Relaxed structures from a DFT study of interstitial O at the Si core of the basal 90° Shockley partial in SiC (P63mc)

They can include metastable forms and reference structures, such as a clean host or a free molecule. Learned potentials proposed many of the starting structures, and made any amorphous part.

The defect in the dipole's cell (C448OSi448, charge +1, net moment 1 μB), relaxed in r2SCAN:
897
Lattice="19.5304 -20.1947 -1.4829 17.7455 20.1947 1.5496 0 0 12.3107" pbc="T T T"
C 7.01 -2.982 -0.082
Si 5.334 -2.254 -0.099
C 19.133 -17.961 -0.011
Si 20.927 -17.338 -0.02
C 15.708 -15.409 0.002
C 21 -15.445 0
Si 17.484 -14.786 0.004
Si 22.791 -14.823 0.003
C 17.508 -12.897 0.02
C 22.821 -12.919 0.026
Si 15.744 -12.265 0.025
Si 21.05 -12.281 0.026
Si 26.392 -12.314 0.047
C 10.427 -10.422 0.028
C 15.737 -10.39 0.038
C 21.052 -10.387 0.042
Si 13.962 -9.776 0.038
Si 19.273 -9.754 0.044
Si 24.615 -9.753 0.048
C 8.645 -7.958 0.007
Si 10.416 -7.36 0.04
C 31.791 -5.28 0.023
Si 6.933 -4.856 -0.03
C 33.716 -2.789 0.001
Si 31.946 -2.104 -0.008
C 26.397 -10.397 0.052
C 13.936 -7.9 0.053
C 19.244 -7.859 0.059
C 24.603 -7.839 0.059
C 29.967 -7.819 0.054
Si 15.69 -7.256 0.061
Si 21.014 -7.23 0.062
Si 26.383 -7.193 0.062
C 10.408 -5.511 0.063
C 15.636 -5.373 0.082
C 20.956 -5.339 0.077
C 26.355 -5.279 0.074
Si 12.133 -4.819 0.084
Si 17.382 -4.726 0.083
Si 22.723 -4.697 0.08
Si 28.145 -4.626 0.07
C 12.079 -2.934 0.129
C 17.266 -2.834 0.102
C 22.606 -2.802 0.097
C 28.086 -2.701 0.092
Si 15.472 -2.217 0.117
Si 20.779 -2.189 0.097
Si 26.195 -2.103 0.126
C 15.247 -0.332 0.143
C 20.571 -0.305 0.109
Si 18.761 0.325 0.11
Si 10.317 -2.408 0.156
C 25.888 -0.22 0.221
Si 13.422 0.281 0.193
Si 24.056 0.369 0.152
C 9.895 -0.575 0.453
C 8.309 -0.56 1.103
C 29.718 -0.22 1.338
Si 7.889 -2.393 1.444
C 2.94 -0.317 1.424
Si 4.768 0.293 1.372
C 4.949 2.185 1.436
Si 6.787 2.769 1.442
Si 18.268 -17.323 1.527
C 23.668 -15.469 1.537
C 18.342 -15.433 1.54
Si 14.846 -14.767 1.545
Si 20.125 -14.806 1.541
Si 7.764 -7.355 1.54
C 7.777 -5.499 1.523
C 4.437 -2.877 1.452
Si 2.716 -2.213 1.459
Si 34.669 -2.177 1.544
Si 29.209 -2.085 1.524
C 34.924 -0.282 1.544
Si 36.72 0.342 1.532
Si 31.496 0.408 1.496
C 31.623 2.293 1.533
Si 33.401 2.904 1.54
Si 28.189 3.006 1.543
C 6.828 4.678 1.497
C 28.194 4.853 1.549
Si 10.428 10.442 1.545
C 15.795 12.319 1.535
C 21.098 12.282 1.537
Si 17.582 12.936 1.532
Si 22.87 12.884 1.537
Si 12.23 12.995 1.526
C 17.64 14.83 1.512
C 22.906 14.761 1.515
Si 14.087 15.504 1.509
Si 19.434 15.453 1.506
C 19.555 17.351 1.477
Si 17.815 18.001 1.483
C 14.862 -12.889 1.559
C 20.157 -12.908 1.56
C 25.493 -12.944 1.579
Si 13.095 -12.269 1.562
Si 18.39 -12.275 1.563
Si 23.717 -12.295 1.57
C 13.087 -10.406 1.574
C 18.389 -10.389 1.579
C 23.724 -10.39 1.584
Si 11.311 -9.81 1.57
Si 16.613 -9.759 1.581
Si 21.941 -9.754 1.584
Si 27.289 -9.75 1.594
C 11.298 -7.949 1.579
C 16.582 -7.872 1.597
C 21.92 -7.851 1.598
C 27.29 -7.822 1.598
Si 13.048 -7.298 1.594
Si 18.345 -7.24 1.6
Si 23.696 -7.215 1.601
Si 29.076 -7.179 1.598
C 13.012 -5.425 1.618
C 18.284 -5.354 1.618
C 23.649 -5.316 1.615
C 29.089 -5.251 1.593
Si 9.539 -4.92 1.603
Si 14.744 -4.751 1.625
Si 20.041 -4.714 1.619
Si 25.424 -4.657 1.62
Si 30.921 -4.657 1.575
C 19.92 -2.822 1.633
C 31.002 -2.752 1.552
Si 18.112 -2.2 1.64
Si 23.465 -2.166 1.643
C 17.909 -0.315 1.649
Si 21.411 0.337 1.649
C 10.512 2.087 1.648
C 15.934 2.205 1.641
C 21.25 2.228 1.625
C 26.453 2.376 1.618
Si 12.303 2.772 1.644
Si 17.696 2.841 1.627
Si 22.988 2.873 1.621
C 12.238 4.677 1.602
C 17.613 4.73 1.602
C 22.925 4.754 1.597
Si 8.633 5.289 1.562
Si 14.021 5.337 1.599
Si 19.377 5.367 1.596
Si 24.67 5.414 1.584
Si 29.958 5.458 1.559
C 8.639 7.222 1.556
C 13.992 7.246 1.577
C 19.339 7.259 1.577
C 24.647 7.286 1.573
C 29.958 7.321 1.57
Si 12.205 7.87 1.569
Si 17.557 7.884 1.575
Si 22.871 7.888 1.574
Si 28.181 7.917 1.571
C 12.205 9.786 1.552
C 17.548 9.776 1.557
C 22.857 9.76 1.561
Si 15.774 10.415 1.552
Si 21.088 10.395 1.556
Si 26.395 10.375 1.567
C 9.555 -3.089 1.666
C 14.644 -2.858 1.654
C 25.319 -2.756 1.65
Si 12.861 -2.259 1.677
C 23.22 -0.285 1.671
Si 16.097 0.312 1.67
C 12.572 -0.376 1.759
Si 26.645 0.533 1.827
Si 10.703 0.186 1.891
Si 7.497 0.206 2.75
Si 28.85 0.537 2.829
C 5.626 -0.361 2.881
Si 6.933 -4.856 3.047
C 7.011 -2.983 2.996
Si 5.334 -2.255 2.979
C 32.257 -0.256 3.047
Si 2.09 0.324 2.975
C 7.692 2.105 2.97
C 2.258 2.215 2.996
Si 4.071 2.828 2.985
Si 5.94 5.334 3.038
C 20.287 14.808 3.05
Si 22.069 15.42 3.045
Si 16.775 15.471 3.047
C 16.892 17.369 3.025
C 19.118 -17.964 3.062
Si 20.919 -17.341 3.055
C 15.699 -15.418 3.08
C 20.995 -15.448 3.076
Si 17.475 -14.794 3.082
Si 22.788 -14.825 3.08
C 17.504 -12.903 3.098
C 22.819 -12.92 3.103
Si 15.741 -12.27 3.101
Si 21.047 -12.283 3.103
Si 26.393 -12.314 3.125
C 10.427 -10.425 3.106
C 15.736 -10.393 3.116
C 21.051 -10.389 3.119
C 26.398 -10.396 3.129
Si 13.962 -9.777 3.116
Si 19.271 -9.756 3.12
Si 24.618 -9.749 3.125
C 8.645 -7.959 3.085
C 13.936 -7.9 3.131
C 19.243 -7.861 3.136
C 24.609 -7.832 3.136
C 29.97 -7.825 3.136
Si 10.416 -7.36 3.117
Si 15.69 -7.256 3.138
Si 21.013 -7.231 3.139
Si 26.393 -7.183 3.138
C 10.408 -5.511 3.14
C 26.374 -5.259 3.147
C 31.806 -5.308 3.117
Si 28.171 -4.583 3.121
C 33.733 -2.802 3.089
C 28.165 -2.596 3.097
Si 31.967 -2.146 3.086
Si 34.06 0.361 3.068
C 34.226 2.249 3.077
C 29.033 2.381 3.059
Si 9.549 2.694 3.139
Si 30.787 2.952 3.075
C 9.533 4.629 3.118
C 14.935 4.715 3.143
C 20.275 4.738 3.138
C 25.554 4.818 3.128
C 30.824 4.819 3.09
Si 11.323 5.301 3.131
Si 16.708 5.358 3.137
Si 22.03 5.38 3.132
Si 27.309 5.451 3.1
C 11.313 7.226 3.11
C 16.67 7.257 3.116
C 21.997 7.264 3.116
C 27.3 7.312 3.107
Si 9.533 7.868 3.095
Si 14.884 7.88 3.113
Si 20.219 7.884 3.113
Si 25.522 7.902 3.111
C 9.537 9.792 3.084
C 14.879 9.782 3.094
C 20.206 9.768 3.097
C 25.511 9.763 3.106
Si 13.101 10.427 3.087
Si 18.436 10.407 3.093
Si 23.737 10.38 3.098
C 13.118 12.346 3.07
C 18.454 12.303 3.074
C 23.737 12.254 3.081
Si 20.232 12.918 3.071
Si 14.914 12.955 3.069
C 14.966 14.855 3.051
C 15.636 -5.374 3.159
C 20.954 -5.341 3.154
Si 12.133 -4.819 3.161
Si 17.381 -4.725 3.16
Si 22.72 -4.699 3.156
C 12.079 -2.934 3.207
C 17.266 -2.833 3.178
C 22.597 -2.805 3.173
Si 10.317 -2.408 3.234
Si 15.471 -2.217 3.193
Si 20.772 -2.189 3.173
Si 26.208 -2.086 3.182
C 15.246 -0.331 3.219
C 20.556 -0.305 3.178
Si 18.753 0.325 3.183
Si 24.033 0.365 3.225
C 13.243 2.174 3.195
C 18.6 2.217 3.167
C 23.872 2.255 3.164
Si 15.016 2.822 3.176
Si 20.351 2.853 3.159
Si 25.578 2.959 3.153
C 25.836 -0.228 3.31
Si 13.421 0.281 3.27
C 9.896 -0.574 3.531
C 8.31 -0.56 4.181
Si 4.771 0.293 4.449
C 4.437 -2.877 4.53
Si 7.889 -2.393 4.521
Si 2.716 -2.213 4.537
C 2.944 -0.318 4.501
C 29.596 -0.188 4.472
C 4.951 2.184 4.513
Si 6.788 2.768 4.519
C 18.024 19.895 4.549
Si 18.263 -17.325 4.601
C 23.668 -15.47 4.613
C 18.339 -15.435 4.617
Si 14.842 -14.77 4.622
Si 20.123 -14.807 4.618
C 14.861 -12.891 4.637
C 20.156 -12.909 4.637
Si 13.094 -12.271 4.638
Si 18.389 -12.276 4.639
Si 23.718 -12.294 4.646
Si 11.311 -9.811 4.648
Si 7.764 -7.355 4.617
C 7.777 -5.499 4.601
C 30.989 -2.751 4.632
Si 34.667 -2.179 4.626
Si 29.195 -2.05 4.61
C 34.883 -0.284 4.608
Si 36.697 0.34 4.603
Si 31.398 0.396 4.56
C 31.598 2.28 4.609
Si 33.375 2.892 4.615
Si 28.182 2.998 4.623
C 6.828 4.677 4.574
C 28.19 4.847 4.632
Si 8.633 5.289 4.639
Si 29.956 5.449 4.633
C 8.64 7.222 4.633
C 29.958 7.315 4.647
Si 12.206 7.87 4.647
Si 28.182 7.913 4.649
C 12.207 9.786 4.63
C 17.548 9.776 4.635
C 22.856 9.761 4.639
Si 10.429 10.439 4.625
Si 15.774 10.415 4.63
Si 21.088 10.396 4.633
Si 26.396 10.373 4.645
C 15.794 12.32 4.612
C 21.097 12.282 4.614
Si 17.581 12.936 4.61
Si 22.87 12.883 4.615
Si 12.237 12.98 4.613
C 17.639 14.83 4.591
C 22.906 14.76 4.592
Si 14.095 15.492 4.592
Si 19.433 15.453 4.584
C 19.554 17.351 4.555
Si 17.812 17.999 4.562
C 25.493 -12.944 4.656
C 13.087 -10.408 4.651
C 18.388 -10.39 4.655
C 23.724 -10.388 4.66
Si 16.613 -9.76 4.657
Si 21.941 -9.754 4.66
Si 27.29 -9.749 4.671
C 11.298 -7.95 4.657
C 16.582 -7.872 4.674
C 21.921 -7.851 4.674
C 27.291 -7.819 4.675
Si 13.048 -7.298 4.672
Si 18.344 -7.24 4.677
Si 23.698 -7.214 4.677
Si 29.074 -7.172 4.671
C 13.013 -5.425 4.696
C 18.283 -5.354 4.695
C 23.651 -5.315 4.69
C 29.083 -5.23 4.663
Si 9.539 -4.92 4.68
Si 14.744 -4.75 4.703
Si 20.039 -4.714 4.695
Si 25.429 -4.656 4.689
Si 30.916 -4.655 4.654
C 9.555 -3.089 4.744
C 14.645 -2.858 4.732
C 19.915 -2.822 4.709
C 25.328 -2.76 4.707
Si 18.109 -2.199 4.717
Si 23.458 -2.165 4.71
C 17.904 -0.314 4.726
C 23.171 -0.287 4.73
Si 16.095 0.312 4.747
Si 21.383 0.337 4.717
C 10.512 2.087 4.725
C 15.933 2.206 4.718
C 21.242 2.229 4.7
C 26.441 2.371 4.695
Si 12.304 2.772 4.722
Si 17.694 2.841 4.704
Si 22.98 2.876 4.695
C 12.239 4.677 4.679
C 17.613 4.73 4.679
C 22.922 4.758 4.674
Si 14.021 5.337 4.677
Si 19.377 5.368 4.673
Si 24.666 5.424 4.664
C 13.993 7.246 4.654
C 19.339 7.26 4.655
C 24.646 7.291 4.653
Si 17.557 7.884 4.652
Si 22.87 7.89 4.652
Si 12.862 -2.259 4.755
C 12.573 -0.376 4.837
Si 26.589 0.523 4.905
Si 10.704 0.186 4.969
Si 7.498 0.206 5.828
C 5.626 -0.361 5.959
Si 2.09 0.323 6.046
Si 28.775 0.535 6.019
C 7.693 2.105 6.048
C 19.129 -17.962 6.131
Si 20.925 -17.339 6.128
Si 6.933 -4.856 6.125
C 7.011 -2.983 6.073
Si 5.335 -2.255 6.056
C 32.203 -0.251 6.124
Si 34.034 0.362 6.136
C 2.258 2.215 6.068
Si 4.071 2.828 6.06
Si 5.94 5.334 6.114
Si 20.232 12.918 6.149
C 20.286 14.808 6.128
C 14.969 14.852 6.135
Si 22.069 15.42 6.123
Si 16.775 15.471 6.128
C 16.891 17.37 6.107
C 15.702 -15.412 6.16
C 20.999 -15.446 6.151
Si 17.479 -14.789 6.16
Si 22.79 -14.824 6.155
C 17.506 -12.899 6.177
C 22.821 -12.919 6.179
Si 15.742 -12.267 6.177
Si 21.049 -12.282 6.178
Si 26.392 -12.314 6.202
C 10.427 -10.424 6.184
C 15.736 -10.391 6.192
C 21.052 -10.388 6.194
C 26.398 -10.396 6.206
Si 13.961 -9.777 6.193
Si 19.272 -9.754 6.196
Si 24.617 -9.749 6.203
C 8.645 -7.958 6.162
C 13.936 -7.9 6.209
C 19.243 -7.86 6.212
C 24.608 -7.832 6.214
C 29.969 -7.823 6.208
Si 10.416 -7.36 6.195
Si 15.69 -7.256 6.215
Si 21.013 -7.231 6.215
Si 26.392 -7.184 6.215
C 10.408 -5.511 6.218
C 15.636 -5.373 6.237
C 20.953 -5.34 6.23
C 26.37 -5.261 6.222
C 31.802 -5.304 6.197
Si 12.133 -4.819 6.239
Si 17.382 -4.725 6.238
Si 22.718 -4.7 6.231
Si 28.164 -4.579 6.198
C 22.592 -2.806 6.243
C 33.722 -2.796 6.17
C 28.149 -2.587 6.178
Si 20.767 -2.187 6.247
Si 26.179 -2.097 6.247
Si 31.949 -2.144 6.166
C 18.597 2.218 6.245
C 34.216 2.248 6.152
C 23.858 2.256 6.238
C 29.023 2.374 6.157
Si 9.549 2.694 6.217
Si 20.347 2.854 6.236
Si 30.778 2.946 6.151
Si 25.566 2.964 6.221
C 9.533 4.629 6.196
C 14.935 4.715 6.221
C 20.274 4.739 6.216
C 25.55 4.819 6.205
C 30.82 4.815 6.17
Si 11.324 5.301 6.209
Si 16.708 5.358 6.215
Si 22.029 5.381 6.21
Si 27.31 5.445 6.183
C 11.313 7.226 6.188
C 16.671 7.257 6.194
C 21.996 7.265 6.194
C 27.3 7.307 6.187
Si 9.533 7.867 6.173
Si 14.885 7.879 6.191
Si 20.219 7.884 6.191
Si 25.523 7.901 6.191
C 9.536 9.79 6.162
C 14.881 9.781 6.173
C 20.206 9.768 6.175
C 25.512 9.762 6.185
Si 13.103 10.424 6.168
Si 18.436 10.407 6.171
Si 23.737 10.38 6.176
C 13.122 12.338 6.155
C 18.453 12.304 6.152
C 23.738 12.253 6.159
Si 14.916 12.953 6.151
C 12.08 -2.934 6.285
C 17.267 -2.833 6.257
Si 10.317 -2.408 6.311
Si 15.472 -2.216 6.272
C 15.248 -0.331 6.298
C 20.543 -0.304 6.256
C 25.718 -0.254 6.324
Si 13.422 0.281 6.349
Si 18.747 0.325 6.261
Si 23.96 0.362 6.276
C 13.244 2.174 6.273
Si 15.016 2.822 6.254
C 9.896 -0.574 6.609
C 8.31 -0.56 7.259
Si 4.769 0.293 7.526
C 4.438 -2.877 7.608
Si 7.889 -2.393 7.599
Si 2.716 -2.213 7.614
C 2.942 -0.317 7.576
C 4.95 2.184 7.59
Si 6.788 2.769 7.596
C 19.553 17.351 7.634
Si 17.812 17.999 7.64
C 18.024 19.895 7.614
Si 18.29 -17.313 7.673
C 23.669 -15.469 7.69
C 18.353 -15.424 7.693
Si 14.853 -14.754 7.7
Si 20.133 -14.801 7.693
C 14.862 -12.881 7.715
C 20.161 -12.904 7.714
C 25.493 -12.944 7.733
Si 13.093 -12.269 7.716
Si 18.396 -12.267 7.715
Si 23.718 -12.294 7.723
C 13.086 -10.406 7.729
C 18.39 -10.384 7.731
C 23.723 -10.39 7.737
Si 11.311 -9.809 7.725
Si 16.614 -9.758 7.734
Si 21.94 -9.754 7.737
Si 27.289 -9.749 7.748
C 11.298 -7.949 7.734
Si 7.764 -7.355 7.695
Si 13.049 -7.297 7.749
Si 29.073 -7.176 7.743
C 7.777 -5.499 7.678
C 29.082 -5.245 7.733
Si 30.911 -4.647 7.734
C 30.976 -2.737 7.717
Si 34.661 -2.176 7.703
Si 29.166 -2.077 7.72
C 34.909 -0.282 7.656
C 29.563 -0.199 7.705
Si 36.713 0.342 7.666
Si 31.419 0.416 7.665
C 31.602 2.293 7.693
Si 33.387 2.9 7.693
Si 28.185 2.98 7.711
C 6.828 4.678 7.651
C 28.19 4.834 7.721
Si 8.633 5.289 7.717
Si 24.666 5.417 7.746
Si 29.953 5.45 7.711
C 8.64 7.222 7.711
C 13.993 7.246 7.732
C 19.339 7.26 7.733
C 24.646 7.287 7.733
C 29.956 7.315 7.725
Si 12.206 7.87 7.725
Si 17.557 7.884 7.731
Si 22.87 7.888 7.731
Si 28.181 7.914 7.726
C 12.206 9.787 7.709
C 17.548 9.776 7.713
C 22.857 9.76 7.717
Si 10.428 10.44 7.7
Si 15.774 10.415 7.709
Si 21.088 10.395 7.711
Si 26.396 10.373 7.723
C 15.794 12.32 7.694
C 21.098 12.282 7.692
Si 17.581 12.936 7.689
Si 22.87 12.883 7.692
Si 12.235 12.983 7.691
C 17.639 14.831 7.671
C 22.906 14.76 7.67
Si 14.091 15.495 7.672
Si 19.433 15.453 7.663
C 16.583 -7.871 7.751
C 21.918 -7.852 7.751
C 27.289 -7.821 7.752
Si 18.345 -7.239 7.755
Si 23.694 -7.217 7.754
C 13.013 -5.425 7.774
C 18.285 -5.353 7.773
C 23.643 -5.32 7.766
Si 9.539 -4.92 7.758
Si 14.745 -4.75 7.781
Si 20.041 -4.713 7.774
Si 25.417 -4.666 7.763
C 9.555 -3.089 7.822
C 14.645 -2.858 7.81
C 19.92 -2.82 7.79
C 25.297 -2.771 7.77
Si 12.862 -2.259 7.833
Si 18.112 -2.199 7.797
Si 23.443 -2.166 7.782
C 17.908 -0.313 7.809
C 23.145 -0.288 7.805
Si 16.096 0.312 7.828
Si 21.37 0.337 7.797
Si 26.481 0.52 7.812
C 10.512 2.087 7.803
C 15.934 2.205 7.797
C 21.238 2.229 7.778
C 26.437 2.366 7.761
Si 12.304 2.772 7.8
Si 17.695 2.841 7.783
Si 22.975 2.878 7.772
C 12.239 4.677 7.757
C 17.613 4.73 7.758
C 22.92 4.758 7.752
Si 14.021 5.337 7.755
Si 19.377 5.367 7.752
C 12.574 -0.376 7.915
Si 10.704 0.186 8.046
Si 7.497 0.207 8.906
C 5.625 -0.36 9.037
Si 5.335 -2.254 9.134
Si 2.091 0.325 9.123
C 7.692 2.105 9.126
C 2.259 2.217 9.146
Si 4.072 2.829 9.137
C 19.134 -17.956 9.214
Si 20.929 -17.336 9.208
C 15.742 -15.359 9.236
C 21.001 -15.443 9.23
Si 17.506 -14.761 9.237
Si 22.792 -14.822 9.234
C 8.645 -7.958 9.24
Si 6.933 -4.856 9.203
C 7.011 -2.982 9.151
C 28.07 -2.695 9.208
C 32.317 -0.217 9.177
Si 34.12 0.374 9.187
C 34.256 2.267 9.223
Si 30.813 2.975 9.238
Si 5.94 5.334 9.192
C 9.536 9.793 9.24
Si 13.101 10.428 9.248
Si 18.437 10.407 9.248
C 13.118 12.348 9.237
C 18.455 12.303 9.23
C 23.738 12.253 9.236
Si 20.233 12.918 9.227
Si 14.914 12.957 9.231
C 20.287 14.808 9.206
C 14.964 14.857 9.217
Si 22.069 15.42 9.2
Si 16.773 15.472 9.207
C 16.887 17.371 9.187
C 17.518 -12.88 9.254
C 22.822 -12.918 9.258
Si 15.747 -12.263 9.256
Si 21.051 -12.28 9.257
Si 26.392 -12.314 9.279
C 10.427 -10.422 9.261
C 15.737 -10.388 9.27
C 21.052 -10.387 9.273
C 26.397 -10.397 9.284
Si 13.962 -9.775 9.271
Si 19.272 -9.753 9.275
Si 24.614 -9.753 9.28
C 13.936 -7.899 9.286
C 19.243 -7.859 9.291
C 24.602 -7.839 9.291
C 29.965 -7.817 9.288
Si 10.416 -7.359 9.272
Si 15.691 -7.255 9.293
Si 21.014 -7.231 9.293
Si 26.381 -7.193 9.293
C 10.408 -5.511 9.295
C 15.637 -5.373 9.315
C 20.955 -5.339 9.309
C 26.351 -5.28 9.298
C 31.788 -5.275 9.286
Si 12.133 -4.819 9.317
Si 17.383 -4.725 9.316
Si 22.721 -4.698 9.312
Si 28.138 -4.622 9.259
C 17.268 -2.833 9.336
C 22.602 -2.802 9.331
C 33.707 -2.786 9.257
Si 15.473 -2.216 9.35
Si 20.774 -2.188 9.332
Si 26.161 -2.111 9.292
Si 31.931 -2.103 9.256
C 20.559 -0.303 9.348
C 25.749 -0.243 9.329
Si 18.754 0.325 9.347
Si 23.977 0.367 9.324
Si 29.012 0.534 9.335
C 18.599 2.217 9.326
C 23.859 2.256 9.311
C 29.037 2.369 9.26
Si 9.549 2.694 9.295
Si 15.016 2.822 9.332
Si 20.35 2.852 9.317
Si 25.576 2.938 9.312
C 9.532 4.629 9.274
C 14.935 4.715 9.299
C 20.275 4.737 9.295
C 25.554 4.802 9.286
C 30.824 4.831 9.25
Si 11.323 5.301 9.287
Si 16.708 5.358 9.293
Si 22.029 5.379 9.29
Si 27.306 5.447 9.26
C 11.313 7.226 9.266
C 16.67 7.257 9.272
C 21.996 7.263 9.272
C 27.299 7.309 9.264
Si 9.533 7.868 9.251
Si 14.883 7.88 9.268
Si 20.219 7.884 9.27
Si 25.522 7.902 9.269
C 14.879 9.782 9.251
C 20.206 9.767 9.253
C 25.511 9.763 9.262
Si 23.737 10.38 9.254
C 12.079 -2.934 9.362
Si 10.317 -2.408 9.389
C 15.248 -0.331 9.377
Si 13.422 0.281 9.427
C 13.244 2.174 9.351
C 9.895 -0.574 9.686
C 8.309 -0.56 10.337
Si 4.768 0.294 10.604
C 4.438 -2.877 10.685
Si 7.889 -2.393 10.677
Si 2.716 -2.212 10.691
C 2.94 -0.316 10.655
O 30.236 0.34 10.698
Si 31.838 0.588 10.739
C 4.949 2.185 10.668
Si 6.787 2.769 10.674
C 6.828 4.678 10.729
C 17.64 14.83 10.747
C 22.907 14.761 10.747
Si 19.434 15.453 10.74
C 19.555 17.352 10.71
Si 17.814 18.001 10.716
C 18.023 19.898 10.69
Si 18.296 -17.311 10.763
C 23.669 -15.468 10.77
C 18.356 -15.422 10.774
Si 14.858 -14.752 10.779
Si 20.135 -14.8 10.776
C 14.864 -12.879 10.793
C 20.162 -12.904 10.794
C 25.493 -12.944 10.812
Si 13.094 -12.266 10.794
Si 18.396 -12.267 10.798
Si 23.718 -12.295 10.803
C 13.087 -10.404 10.806
C 18.391 -10.383 10.813
C 23.723 -10.391 10.816
Si 11.311 -9.808 10.803
Si 16.614 -9.757 10.814
Si 21.94 -9.754 10.816
Si 27.288 -9.75 10.826
C 11.298 -7.948 10.812
C 16.583 -7.871 10.83
C 21.919 -7.85 10.83
C 27.286 -7.822 10.831
Si 7.764 -7.354 10.773
Si 13.049 -7.297 10.827
Si 18.345 -7.239 10.833
Si 23.696 -7.215 10.833
Si 29.069 -7.172 10.826
C 7.777 -5.499 10.756
C 23.65 -5.314 10.847
C 29.059 -5.234 10.818
Si 9.539 -4.92 10.836
Si 25.427 -4.659 10.849
Si 30.866 -4.596 10.809
C 30.857 -2.611 10.791
Si 34.671 -2.17 10.777
Si 28.846 -2.096 10.799
C 28.134 -0.308 10.776
C 34.919 -0.272 10.751
Si 36.722 0.347 10.751
C 26.457 2.3 10.84
C 31.736 2.419 10.77
Si 28.17 2.996 10.789
Si 33.476 2.98 10.772
C 12.238 4.677 10.835
C 17.613 4.73 10.836
C 22.924 4.753 10.831
C 28.184 4.844 10.796
Si 8.633 5.289 10.795
Si 14.021 5.337 10.832
Si 19.377 5.367 10.83
Si 24.668 5.415 10.822
Si 29.952 5.454 10.792
C 8.639 7.222 10.789
C 13.992 7.246 10.81
C 19.339 7.259 10.811
C 24.646 7.286 10.809
C 29.955 7.318 10.803
Si 12.205 7.87 10.803
Si 17.557 7.884 10.808
Si 22.87 7.888 10.808
Si 28.18 7.917 10.804
C 12.204 9.787 10.787
C 17.548 9.776 10.79
C 22.857 9.76 10.795
Si 10.427 10.443 10.779
Si 15.774 10.416 10.786
Si 21.088 10.395 10.789
Si 26.395 10.375 10.8
C 15.795 12.32 10.77
C 21.098 12.282 10.77
Si 17.582 12.936 10.766
Si 22.87 12.884 10.77
Si 12.229 12.997 10.775
Si 14.084 15.506 10.754
C 13.013 -5.425 10.851
C 18.285 -5.353 10.851
Si 14.745 -4.75 10.858
Si 20.042 -4.714 10.853
C 9.555 -3.089 10.899
C 14.644 -2.858 10.887
C 19.921 -2.821 10.869
C 25.334 -2.747 10.87
Si 12.861 -2.259 10.911
Si 18.113 -2.2 10.875
Si 23.469 -2.164 10.871
C 17.909 -0.315 10.888
C 23.228 -0.281 10.902
Si 16.097 0.312 10.906
Si 21.41 0.338 10.885
Si 26.493 0.407 10.892
C 10.511 2.087 10.881
C 15.935 2.205 10.875
C 21.247 2.227 10.859
Si 12.303 2.772 10.877
Si 17.696 2.841 10.862
Si 22.984 2.872 10.854
C 12.573 -0.376 10.993
Si 10.703 0.186 11.124
Si 7.496 0.207 11.983
C 5.624 -0.36 12.114
Si 29.156 0.54 12.071
Si 2.091 0.326 12.205
C 7.691 2.106 12.203
C 2.259 2.218 12.227
Si 4.072 2.829 12.217
C 32.355 -0.215 12.292
Si 34.14 0.376 12.317
C 34.264 2.27 12.313
C 29.053 2.363 12.294
Si 30.827 2.981 12.313
C 30.829 4.835 12.326
Si 5.94 5.334 12.27
Si 27.305 5.456 12.336
C 11.312 7.226 12.343
C 16.67 7.257 12.35
C 21.997 7.263 12.349
C 27.298 7.315 12.341
Si 9.533 7.868 12.328
Si 14.883 7.88 12.346
Si 20.219 7.883 12.347
Si 25.521 7.904 12.345
C 9.535 9.793 12.317
C 14.879 9.782 12.328
C 20.207 9.767 12.33
C 25.511 9.764 12.339
Si 13.102 10.427 12.322
Si 18.437 10.407 12.326
Si 23.737 10.381 12.331
C 13.12 12.345 12.308
C 18.455 12.303 12.307
C 23.737 12.254 12.314
Si 20.233 12.918 12.304
Si 14.915 12.956 12.305
C 20.287 14.808 12.283
C 14.967 14.856 12.288
Si 22.07 15.421 12.278
Si 16.775 15.472 12.282
C 16.893 17.372 12.26
C 13.244 2.174 12.428
C 18.603 2.217 12.402
C 23.874 2.253 12.396
Si 9.548 2.694 12.372
Si 15.016 2.822 12.409
Si 20.354 2.851 12.395
Si 25.588 2.933 12.379
C 9.532 4.629 12.351
C 14.935 4.715 12.376
C 20.276 4.737 12.372
C 25.558 4.801 12.355
Si 11.323 5.301 12.365
Si 16.708 5.358 12.37
Si 22.031 5.378 12.367
C 18.024 19.899 13.776
